DFT results

With rev-vdW-DF2, we obtain for the band of the bend of OH bonded to Ga and W (the higher in wavenumber of 2 such; one mode per cell) at the reacting site before the step O-WF5* + H2O → O-WF4(OH)* + HF (earlier: WF6 binds at O-H and loses F as HF) on amorphous InGaZnO4 with 6.9 OH per nm² (1.2 nm² cell) (remark: not checked against measurements; one small patch, and a learned potential made the glass) a surface-normal component of the infrared intensity per cell of 16 km/mol.
Calculations on HfSSe (S/Hf/Se, bottom to top) atop monolayer ZrS2, AbC BaC stacking (sites lettered from the bottom, anions in capitals, strained to a common lattice) with HSE06-D3(BJ) on r²SCAN+rVV10 geometries (remark: not checked against measurements; sensitive to the layer spacing, which this method didn't relax) yield a total energy relative to the AbC AcB stacking of 1.93 meV per unit cell.
With RPBE, we obtain for Ni substituting for Al at the (112)[1-10] symmetric tilt grain boundary in θ-CuAl2 (one solute atom per 0.83 nm²) (remark: not checked against measurements; the fracture surfaces are metastable) a Rice-Wang embrittlement energy per solute atom, signed negative for embrittlers and positive for cohesion enhancers, solute not redistributed after cleavage of 0.35 eV.
With PBEsol on r²SCAN geometries, we obtain for Mg migration by the vacancy mechanism in Ta2C [P-3m1] (on Ta's site, paired with a vacancy of Ta, rich limits set by the pure elements or spontaneous vacancies, ignoring other compounds) (remark: the same calculation in r2SCAN missed its lab check; diffusion in real samples may be far faster) a Ta-rich activation energy for diffusion via equilibrium vacancies of 8.58 eV and a C-rich activation energy for diffusion via equilibrium vacancies of 7.58 eV.
With PBE0-D3(BJ)//ωB97X-D3(BJ), we obtain for the gas-phase dissociative ionization e⁻ + AsMe2(NEt2) → AsMe(NEt2) + CH3⁺ + 2 e⁻ (remark: not checked against measurements) a thermochemical reaction threshold ΔE(0 K) of 12.49 eV.
Calculations on an intermediate of the gas-phase reaction WF6 + Si(NH2)(OSiH3)3 → W(NH2)F5 + SiF(OSiH3)3 (singlet, with both the old and the new bonds; second reactant: a molecular model of an amino group on oxide; surface modeled: silicon oxynitride) with PBE0-D3(BJ)//ωB97X-D3(BJ) (remark: not checked against measurements) yield a H(298 K) − ΣH(free reactants, 298 K) of 30.7 kJ/mol.
With hybrid DFT (HSE06), we obtain for the Nb_{Hf}–N_{i} pair in monoclinic hafnium oxide [P21/c] (charge -1, spin 1/2, about C1 symmetry, nucleus: Nb with 7 O at 2.00 to 2.33 Å and 1 N at 2.10 Å, part of the defect and with the most spin) (remark: this charge is never the stable one) an integrated spin magnetization in the atom's Voronoi volume of 0.795 electrons, a local s-channel spin population (PAW-sphere projection) of 0.006 electrons, a p-orbital spin population in the atom's PAW sphere of 0.007 electrons and a d contribution to the site's PAW-sphere spin magnetisation of 0.769 electrons.
Calculations on the reaction Al(N(CH3)2)3* → Al(N(CH3)2)2* + N(CH3)2* on Al/Sc-terminated Al3Sc(111) precovered with 2.0 Me-amd per nm² (2.03 nm² cell, Me-amd: N,N'-dimethylacetamidinate) with optB88-vdW//rev-vdW-DF2 (remark: the same calculation in rev-vdW-DF2 missed its lab check on clean surfaces' barriers) yield a barrier height from the adsorbed reactant to the transition state of 0.76 eV, an Ea,app (from the gas-phase reactant) of -1.04 eV and a ΔΔE_TS (covered − clean, each vs. gas phase) of 0.56 eV.
With rev-vdW-DF2, we obtain for F ingress at the Sc-terminated (010) face of ScSi (axes c < a < b, the most weakly bound atom of an adsorbed layer of 5.2 F atoms/nm² (3 per cell), with the others left on the surface, from its most stable site on the surface to that up to 2.15 Å deep) (remark: not checked against measurements; a lower route may have been missed; the saddle leads to a state with another adatom moved) an overall activation barrier Ea (not ZPE-corrected) of 2.92 eV, a zero-point energy correction to the barrier of 0 eV and an attempt frequency at 300 °C of 5.6e+11 s⁻¹.
With DFT-PBEsol, we obtain for Cu on Si's site in 3C-SiC [F-43m] (charge -1, 2 unpaired electrons) (remark: rough, as its electronic state depends on the k-points; sensitive to a small gap between the defect's levels) a minimum principal value of the onsite force-constant tensor Φii of the copper atom of 8.9 eV/Å², an on-site force constant of Cu along the intermediate principal axis of 8.9 eV/Å² and an on-site force constant of Cu along the stiffest direction of 11.9 eV/Å².
With DFT (r2SCAN), we obtain for the Hf_{Zr}–Y_{Zr} pair in baddeleyite (zirconia) (charge -1) (remark: such values missed their lab check) an O 1s binding energy shift from the defect-free crystal in the initial-state approximation, for one atom 3.0 Å from the defect centre (lower value of 2 site types at this distance) of -0.37 eV, an initial-state ΔEB(O 1s) w.r.t. perfect crystal (one atom at r = 3.0 Å from defect center, higher-valued of 2 site types at this r) of -0.18 eV, an initial-state shift in O 1s core-electron binding energy (ΔCEBE) from its perfect-crystal value, for a single atom 3.3 Å from the defect center of -0.53 eV, an initial-state shift in O 1s core-electron binding energy (ΔCEBE) from its perfect-crystal value, for a single atom 3.9 Å from the defect center of -0.20 eV, an initial-state ΔEB(O 1s) w.r.t. perfect crystal (avg. of 2 atoms at r = 4.0 Å from defect center, lower-valued of 2 site types at this r) of -0.40 eV and an initial-state ΔEB(O 1s) w.r.t. perfect crystal (one atom at r = 4.0 Å from defect center, higher-valued of 2 site types at this r) of -0.14 eV.
With rev-vdW-DF2//r²SCAN+rVV10, we obtain for the reaction O-Sb(NMe2)2* + H2O → O-Sb(NMe2)(OH)* + HNMe2 (co-reactant's ligand exchange; following O-H* + Sb(NMe2)3 → O-Sb(NMe2)2* + HNMe2; the grafted Sb is bonded to one O of the surface) on α-cristobalite SiO2(101) with 4.9 single silanols per nm² (1.63 nm² cell) (remark: r2SCAN+rVV10 missed its lab check on barriers; a higher saddle may lie on the way; other bonds change too; the saddle covers only a later part of the step) an energetic span δE, max(Ej − Ei) with state j after state i, desorption included of 0.42 eV.
Calculations on a free-standing wurtzite (P6_3mc) AlN(10-10) slab with 6 cation layers (3×2 cell, bare, doped with 1 Y for Al per 92 Å² cell, dopants in the second cation layer) with one-shot HSE06 on r²SCAN+rVV10 orbitals and geometries (remark: not checked against measurements; the k-mesh can miss a band edge) yield an ionization energy of the surface near the dopants of 6.21 eV, an IE (face away from the dopants) of 6.46 eV, an electron affinity (EA) at the face closest to the dopants of 2.46 eV, a surface electron affinity on the side of the slab furthest from the dopant atoms of 2.71 eV and a theoretical energy band gap (counting any surface states) of 3.8 eV.
With transition-state theory on HSE06-D3(BJ)//r²SCAN+rVV10, we obtain for the etch step (*C)3CF + F(g) → (*C)2CF2 + *C• (F• breaking the C-C back bond) on diamond(111), with one F on each top C atom (0.88 nm² cell) (remark: this method missed its lab check on barriers; semilocal DFT tends to lower or remove radicals' barriers) a log10 r (r in s⁻¹ per free site) from the gas phase at 1 Torr, 25 °C of -98.9, a log10 r (r in s⁻¹ per free site) from the gas phase at 1 Torr, 250 °C of -54.7 and a log10 r (r in s⁻¹ per free site) from the gas phase at 1 Torr, 600 °C of -31.2.
With RPBE//r²SCAN+rVV10, we obtain for the ligand transfer F* + HCl → Cl* + HF, which hands Cl to a top Sn atom (originally bonded to 5 O and 1 F) on rutile SnO2(110) fluorinated to a coverage of 9.3 F atoms/nm² (1.29 nm² cell) (remark: not checked against measurements; sensitive to the slab's thickness) an adsorption energy E_ads prior to reaction, with negative values for exothermic adsorption of 0.03 eV, an overall reaction energy, separated reactants to separated products of -0.08 eV, a ΔE_rxn (separated reactants → adsorbed products, before desorption) of -0.05 eV and a desorption energy of the product molecule of -0.03 eV.
With hybrid DFT (HSE06), we obtain for the Ni_{i} defect in 2H-molybdenum ditelluride (remark: a lower state may be missing; this method missed its lab check on levels) a 300 K emission peak width (FWHM) for capture of a CBM electron by the +1 charge state of 0.20 eV.
With PW6B95-D3(BJ)//ωB97X-D3(BJ), we obtain for the gas-phase ligand-exchange reaction IrCl(CO)3 + SiH(CH3)3 → IrH(CO)3 + SiCl(CH3)3 (remark: not checked against measurements) a molar reaction enthalpy ΔrH at T = 298 K of -43.6 kJ/mol.
With PBEsol on r²SCAN geometries, we obtain for migration of the Co interstitial in niobium disilicide [P6222] (remark: not checked against measurements) an activation energy for migration in the [100] direction of 2.48 eV, a 3D migration barrier of 2.53 eV and a transition-state solution energy of Co, highest saddle, vs. elemental bulk Co of 3.45 eV.
With harmonic transition-state theory on optB88-vdW//rev-vdW-DF2, we obtain for CHCHNH(ads) → CHCHN(ads) + H(ads) on Al-terminated Ni2Al3(10-11) (remark: the same calculation in rev-vdW-DF2 missed its lab check on barriers) a 200 °C forward rate constant, log10(k/s⁻¹) of -2.9, a 300 °C forward rate constant, log10(k/s⁻¹) of -0.1, a 400 °C forward rate constant, log10(k/s⁻¹) of 1.9 and a 300 °C reverse rate constant per site at unit coverages, log10(k/s⁻¹) of -1.3.
Calculations on the Ga_{As}–Te_{As} pair in zinc-blende gallium arsenide [F-43m] (charge 0, spin 1/2, about Cs symmetry, nucleus: Ga with 4 Ga at 2.38 to 2.56 Å, part of the defect and with the most spin) with hybrid DFT (HSE06) (remark: the isotropic part lacks core polarization) yield a gallium-69 hyperfine parameter along the principal axis of weakest coupling of 102 MHz, a ⁶⁹Ga A-tensor eigenvalue of intermediate magnitude of -125 MHz and a largest-magnitude principal value of the ⁶⁹Ga hyperfine tensor of -128 MHz.
With PBEsol ΔSCF on r²SCAN+rVV10 geometries, we obtain for a C atom (bonded to 2 H and 2 C; C-C 1.50 to 1.52 Å) of intact adsorbed Ru(EtCp)2 on beta-Si3N4 (0001) (clean surface) (coverage 0.67 per nm²) (remark: not checked against measurements; the surface is metastable, as it has a lower form; partly dissociated, with a bond stretched by over 18%) a core-level C 1s binding-energy shift (relative to C bonded to 2 H and 2 C in gaseous Ru(EtCp)2) of 1.06 eV.
Calculations on an O atom (bonded to 1 In and 2 Ga; 1.79 Å from the defect) at interstitial H (charge +1; as a hydroxyl; nearest metals In at 2.4 Å, In at 2.4 Å, In at 2.7 Å, Ga at 2.7 Å and Ga at 2.9 Å) in amorphous indium gallium oxide with an atomic In:Ga ratio of 2:1 with DFT (r2SCAN) (remark: such values missed their lab check; a learned potential made the glass) yield a C_Q (e²qQ/h) of ¹⁷O of 3.98 MHz and an EFG asymmetry parameter η of 0.66.
Calculations on Be-for-Cu substitution in amorphous Cu50Ta50 (mean over sites) with PBEsol on r²SCAN geometries (remark: not checked against measurements; a learned potential made the glass; only 2 sites gave a value; sites were chosen for an easy hop of the host's atom) yield a vacancy binding energy, Eb, with a neighbouring Cu vacancy (positive if attractive) of 0.04 eV and a vacancy-mediated migration barrier into an adjacent Cu vacancy of 0.74 eV.
With HSE06 on r²SCAN geometries, we obtain for rutile GeO2 (P42/mnm) with a 4.17% Ta fraction on the Ge sublattice (1.5×10²¹ cm⁻³) (periodic array of neutral dopants, at the undoped r2SCAN lattice, no spin-orbit coupling) (remark: this method missed its lab check; other states lie between the host-like edges) a theoretical ΔEg on doping (host-like band edges) of 0.212 eV.